crystal & symmetry & case & theory & remark & result \\
\hline
Ru & P63/mmc & Ca_Ru at the unstable stacking fault along the 1/3[1-100] slip path on (0001) & r²SCAN & not checked against measurements; the reference site may not be converged & segregation energy at the site closest to the fault plane (negative = bound) -1.138 eV; change in fault energy per 1% of sites, estimated for a dilute random solid solution -58.0 mJ/m² \\
InN & P63mc & H_i at the I1 fault lying in the (0001) plane, charge state +1 & r²SCAN & not checked against measurements & minimum segregation energy over sites in the planar fault, for the side of the polar fault on which the defect has the lower energy, negative if bound to the fault -0.019 eV \\
Si-terminated MnP-type RhSi(011) with one Si atom replaced by Mo at a depth of 2.6 Å & - & lattice parameters b < a < c & RPBE on rescaled rev-vdW-DF2 geometries & the same calculation in rev-vdW-DF2 missed its lab check on pure metals; reference state: a whole plane shifted sideways, so it may depend on the slab's size & seg. energy (ref. like site at depth 4.2 Å, negative favors this site) -0.52 eV \\
TeZn & F-43m & As_Te at the (111) intrinsic stacking fault, charge state -1 & PBEsol on r²SCAN geometries & not checked against measurements & dopant segregation energy at the site closest to the fault plane, taken from the side of the polar fault with the lower dopant energy, negative values meaning segregation is favored 0.042 eV; dopant segregation energy at the most favorable site near the fault, taken from the side of the polar fault with the lower dopant energy, negative values meaning segregation is favored 0.023 eV \\
AlAs & F-43m & Fe_Al at the (111) intrinsic stacking fault, charge state 0 & HSE06 on r²SCAN geometries & not checked against measurements & segregation energy at the site closest to the fault plane (negative = bound) -0.007 eV; E_seg at the most stable site near the fault, negative for binding -0.014 eV \\
GaP & F-43m & Sn_P at the (111) intrinsic stacking fault, charge state -1 & HSE06 on r²SCAN geometries (VASP) & not checked against measurements; uncertain by about 0.005 eV from the potential step across the fault & dopant segregation energy at the site closest to the fault plane, taken from the side of the polar fault with the lower dopant energy, negative values meaning segregation is favored -0.039 eV \\
one platinum atom substituting for nickel in the uppermost plane of the nickel-terminated (100) face of delta-Ni2Si & - & lattice parameters b < a < c & RPBE on rescaled rev-vdW-DF2 geometries & the same calculation in rev-vdW-DF2 missed its lab check on pure metals; run without spin, though it may be magnetic & seg. energy (ref. like site at depth 4.4 Å, negative favors this site) -0.37 eV \\
Si2W & I4/mmm & silicon on the tungsten sublattice at the (110) stacking fault, fault vector 1/4[1-11] & r²SCAN & not checked against measurements; the reference site may not be converged & segregation energy at the site closest to the fault plane (negative = bound) -0.735 eV \\
Os & P63/mmc & Zr on Os's site at the I2 stacking fault on (0001) & PBEsol on r²SCAN geometries & not checked against measurements & segregation energy at the site closest to the fault plane (negative = bound) -0.636 eV \\
RuAl & Pm-3m & Ru on Al's site at the top of the slip by [001] on (110) & RPBE on r²SCAN geometries & not checked against measurements; the reference site may not be converged; the straight path's top, though a path that relaxes sideways is lower & segregation energy at the site closest to the fault plane (negative = bound) 0.730 eV; E_seg at the most stable site near the fault, negative for binding 0.015 eV \\
one tin atom incorporated on the cobalt sublattice of CoSi at 0.1 Å below the Co/Si-terminated (100) face & - & relaxed Sn position: off-site & BEEF-vdW on rescaled rev-vdW-DF2 geometries & the same calculation in rev-vdW-DF2 missed its lab check on pure metals; metastable, as the impurity lies lower away from the site & seg. energy (ref. like site at depth 4.3 Å, negative favors this site) -4.50 eV \\
Rh & Fm-3m & substitutional Ga solute on the Rh site at a coherent (111) twin boundary & RPBE on r²SCAN geometries & not checked against measurements & segregation energy at the site closest to the fault plane (negative = bound) -0.061 eV; E_seg at the most stable site near the fault, negative for binding -0.052 eV \\
Hf & P63/mmc & zirconium on a hafnium site at an I2-type (0001) stacking fault & PBEsol on r²SCAN geometries & not checked against measurements & segregation energy at the site closest to the fault plane (negative = bound) -0.023 eV \\
single Sb-for-Ir substitution 0.8 Å under the terminating Si plane of IrSi(011) & - & indexed with b < a < c, Sb off-site after relaxation & BEEF-vdW on rescaled rev-vdW-DF2 geometries & the same calculation in rev-vdW-DF2 missed its lab check on pure metals; metastable, as the impurity lies lower away from the site; reference state: a whole plane shifted sideways, so it may depend on the slab's size; reference state: metastable, as a structure with a displaced host atom lies lower & seg. energy (ref. like site at depth 3.5 Å, negative favors this site) -2.11 eV \\
O in place of one N atom in the top plane of the TiN(100) surface & - & - & rev-vdW-DF2 & this method missed its lab check on pure metals; reference state: run without spin, though it may be magnetic & seg. energy (ref. like site at depth 4.3 Å, negative favors this site) -0.54 eV \\
GaN & F-43m & Cd_Ga at the (111) intrinsic stacking fault, charge state -1 & HSE06 on r²SCAN geometries & not checked against measurements & dopant segregation energy at the site closest to the fault plane, taken from the side of the polar fault with the lower dopant energy, negative values meaning segregation is favored 0.108 eV; dopant segregation energy at the most favorable site near the fault, taken from the side of the polar fault with the lower dopant energy, negative values meaning segregation is favored -0.017 eV \\
AsGa & F-43m & Ga-site Ca at the (111) ESF, charge state -1 & PBEsol on rescaled r²SCAN geometries (VASP) & not checked against measurements; uncertain by about 0.005 eV from the potential step across the fault & dopant segregation energy at the site closest to the fault plane, taken from the side of the polar fault with the lower dopant energy, negative values meaning segregation is favored -0.094 eV; dopant segregation energy at the most favorable site near the fault, taken from the side of the polar fault with the lower dopant energy, negative values meaning segregation is favored -0.097 eV \\
AlN & P63mc & substitutional Sc solute on the Al site at the (0001) growth fault (I1), charge state 0 & r²SCAN & not checked against measurements & segregation energy at the site closest to the fault plane (negative = bound) -0.039 eV; change in fault energy per 1% of sites, estimated for a dilute random solid solution 3.6 mJ/m² \\
Cu & Fm-3m & Ni on Cu's site at the coherent twin boundary on (111) & r²SCAN & not checked against measurements & segregation energy at the site closest to the fault plane (negative = bound) 0.021 eV; E_seg at the most stable site near the fault, negative for binding -0.005 eV \\
Al3Sc & Pm-3m & Mo_Al at the (111) APB, fault vector 1/2[1-10] & PBEsol on rescaled r²SCAN geometries (VASP) & not checked against measurements & segregation energy at the site closest to the fault plane (negative = bound) -0.031 eV; E_seg at the most stable site near the fault, negative for binding -0.933 eV \\
AsIn & F-43m & interstitial hydrogen at a (110) antiphase domain boundary, with an in-plane translation away from the ideal structure, q = +1 & HSE06 on r²SCAN geometries & not checked against measurements & ΔE_seg, most favourable site in the fault, negative values favouring segregation -0.545 eV \\
C & Fd-3m & Ti on C's site at the intrinsic stacking fault on (111), charge 0 & r²SCAN (VASP) & not checked against measurements & segregation energy at the site closest to the fault plane (negative = bound) -0.689 eV; change in fault energy per 1% of sites, estimated for a dilute random solid solution -24.6 mJ/m² \\
Si2Ti & Fddd & niobium on the titanium sublattice at the (001) stacking fault, displacement vector 1/4[110], lattice parameters b < a < c & r²SCAN & not checked against measurements & segregation energy at the site closest to the fault plane (negative = bound) -0.052 eV \\
Ag & Fm-3m & Mn on Ag's site at the intrinsic stacking fault on (111) & r²SCAN & not checked against measurements & segregation energy at the site closest to the fault plane (negative = bound) 0.003 eV \\
CSi & F-43m & substitutional N solute on the Si site at a coherent (111) twin boundary, rotational twin, charge state +1 & r²SCAN & not checked against measurements & dopant segregation energy at the site closest to the fault plane, taken from the side of the polar fault with the lower dopant energy, negative values meaning segregation is favored 0.142 eV; dopant segregation energy at the most favorable site near the fault, taken from the side of the polar fault with the lower dopant energy, negative values meaning segregation is favored 0.004 eV \\
Ir & Fm-3m & Y on Ir's site at the intrinsic stacking fault on (111) & PBEsol on r²SCAN geometries & not checked against measurements & segregation energy at the site closest to the fault plane (negative = bound) -0.409 eV \\
Ge & Fd-3m & Ga_Ge at the (111) intrinsic stacking fault, charge state -1 & HSE06 on r²SCAN geometries (VASP) & not checked against measurements & segregation energy at the site closest to the fault plane (negative = bound) 0.016 eV; E_seg at the most stable site near the fault, negative for binding 0.003 eV \\
Ta & Im-3m & substitutional Au solute on the Ta site at a coherent (112) twin boundary, with an in-plane translation away from the ideal structure & PBEsol on r²SCAN geometries & not checked against measurements & segregation energy at the site closest to the fault plane (negative = bound) -0.008 eV \\
OZn & P63mc & sulfur on an oxygen site at an I2-type (0001) stacking fault, charge state 0 & r²SCAN & not checked against measurements & segregation energy at the site closest to the fault plane (negative = bound) -0.093 eV; change in fault energy per 1% of sites, estimated for a dilute random solid solution -1.1 mJ/m² \\
NiAl & Pm-3m & Mn on Ni's site at the antiphase boundary on (110), with a shift of 1/2[1-11], after sliding sideways from the ideal structure & RPBE on r²SCAN geometries & not checked against measurements & segregation energy at the site closest to the fault plane (negative = bound) -0.152 eV \\
Mo & Im-3m & Au_Mo at the unstable stacking fault along the 1/2[1-11] slip path on (110) & RPBE on r²SCAN geometries & not checked against measurements & segregation energy at the site closest to the fault plane (negative = bound) -0.946 eV \\
GaSb & F-43m & interstitial copper at a (110) antiphase domain boundary, charge state +1 & r²SCAN (VASP) & not checked against measurements & ΔE_seg, most favourable site in the fault, negative values favouring segregation -0.067 eV \\